Computed values

Calculations on GaHf4InN2 (P-6m2) with HSE06 hybrid DFT (remark: doubtful: it includes the strain energy of another functional's geometry) yield an enthalpy of formation of -1.19 eV/atom.
With DFT (PBEsol), we obtain for Ba2BiO6Ta (Pmm2) an enthalpy of formation of -2.46 eV/atom.
With RPA@r2SCAN, we obtain for AlGa2N2P (P3m1) an enthalpy of formation of -0.63 eV/atom.
With r2SCAN meta-GGA, we obtain for Mg6S4SeTe (Cm) an enthalpy of formation of -1.50 eV/atom.
Calculations on niobium(II) sulfide (NbS) (P63/mmc) (initially wurtzite) with RPA@r2SCAN yield an enthalpy of formation of -0.59 eV/atom.
Calculations on Cs2SeS2 (Cmc21) with HSE06 hybrid DFT yield an enthalpy of formation of -0.90 eV/atom.
Calculations on Hf3Rh2Ru (P4/mmm) with optB86b-vdW yield an enthalpy of formation of -0.84 eV/atom.
With HSE06 hybrid DFT, we obtain for Al3As2B3Sb4 (P3m1) (remark: doubtful: it includes the strain energy of another functional's geometry) an enthalpy of formation of 0.14 eV/atom.
With PET-OMat-S (machine-learned potential), we obtain for Bi2GdNi (P4/nmm) an enthalpy of formation of -0.46 eV/atom.
Experimentally, MoSi2 (I4/mmm) has a formation enthalpy of -31.48 kcal/mol (298 K). With r2SCAN meta-GGA, we obtain for moly disilicide (MoSi2) (P4/mmm) an enthalpy of formation of -0.04 eV/atom.
With PET-MAD-S 1.6 (machine-learned potential), we obtain for BiTe4Tl3 (I4/mmm) an enthalpy of formation of -0.30 eV/atom.
Calculations on W2Ru7Pt (P3m1) with BLYP (remark: doubtful: it includes the strain energy of another functional's geometry) yield an enthalpy of formation of 0.09 eV/atom.
With r2SCAN meta-GGA, we obtain for AlCoIrTi (F-43m) an enthalpy of formation of -0.93 eV/atom.
With AM05, we obtain for MgV2B6 (P6/mmm) (remark: doubtful: it includes the strain energy of another functional's geometry) an enthalpy of formation of -0.55 eV/atom.
With SCAN+rVV10, we obtain for Cd3Hg2SeTe4 (R3m) (remark: doubtful: it includes the strain energy of another functional's geometry) an enthalpy of formation of -0.34 eV/atom.
As measured, CdSe (P63mc) has a formation enthalpy of -136 kJ/mol, or -0.7048 eV/atom. Calculations on CdSe (P63/mmc) (started as C2/m) with DFT (PBEsol) (remark: doubtful: it includes the strain energy of another functional's geometry) yield an enthalpy of formation of -0.48 eV/atom.
Calculations on Ca3Hf2Te7 (I4/mmm) with BLYP (remark: doubtful: it includes the strain energy of another functional's geometry) yield an enthalpy of formation of -0.95 eV/atom.
With DFT (PBEsol), we obtain for CaGeTe2 (Fd-3m) an enthalpy of formation of -0.80 eV/atom.
As measured, MgFe2O4 (α, cubic, Fd-3m) has a formation enthalpy of -1428 kJ/mol. Calculations on inverse spinel magnesium ferrite (Imma) with r2SCAN meta-GGA yield an enthalpy of formation of -2.07 eV/atom.
With r2SCAN+rVV10, we obtain for CaAu3Ni2 (P6/mmm) an enthalpy of formation of -0.22 eV/atom.
Calculations on Al5Cu4Mn (P4/mmm) with r2SCAN meta-GGA (remark: doubtful: it includes the strain energy of another functional's geometry) yield an enthalpy of formation of -0.20 eV/atom.
With DFT-LDA, we obtain for Hf6Ta (I4/mmm) (remark: doubtful: it includes the strain energy of another functional's geometry) an enthalpy of formation of 0.16 eV/atom.
With optB88-vdW, we obtain for Ta2Mo5 (C2/m) (remark: doubtful: it includes the strain energy of another functional's geometry) an enthalpy of formation of -0.14 eV/atom.
With MACE-MPA-0 (machine-learned potential), we obtain for Ba7Cd2Li2O40P12 (P-1) an enthalpy of formation of -2.68 eV/atom.
Calculations on CO2 (Pnma) with r2SCAN+D3(BJ) yield an enthalpy of formation of -1.40 eV/atom.
Experiment gives Li3Bi (Fm-3m) a formation enthalpy of -55.5 kcal/mol, or -0.602 eV/atom (298 K). With r2SCAN meta-GGA, we obtain for Li3Bi (P63/mmc) an enthalpy of formation of -0.65 eV/atom.
With r2SCAN meta-GGA, we obtain for AuPdSi4 (P4/mmm) an enthalpy of formation of 0.12 eV/atom.
With r2SCAN meta-GGA, we obtain for CsCu2H3O10S2 (C2/m) an enthalpy of formation of -1.32 eV/atom.
With PET-OMat-S (machine-learned potential), we obtain for ScCuAl4Ge2 (R-3m) an enthalpy of formation of -0.30 eV/atom.
Calculations on TaZr2Se4Te2 (P3m1) with SCAN+rVV10 yield an enthalpy of formation of -1.00 eV/atom.
Calculations on Co6Ge4Pt (P3m1) with SevenNet-0 (machine-learned potential) yield an enthalpy of formation of -0.15 eV/atom.
Calculations on SnC (R3m) with TM (remark: doubtful: it includes the strain energy of another functional's geometry) yield an enthalpy of formation of 0.65 eV/atom.